According to HSE06, Au on Si's site near the interface of pseudomorphic Si0.75Ge0.25 on Si(001) (2.0 Å into the Si from interface 1, at a site bonded to 4 Si) (remark: one site in one model) has a vertical level above valence band of Si0.75Ge0.25 (charge 0 to -1) of 0.53 eV, a relaxation energy after the vertical transition (charge 0 to -1) of 0.16 eV, a vertical level above valence band of Si0.75Ge0.25 (charge -1 to 0) of 0.22 eV, a relaxation energy after the vertical transition (charge -1 to 0) of 0.14 eV and a mass-weighted displacement ΔQ between the charge states (0/-1) of 2.4 amu^½ Å.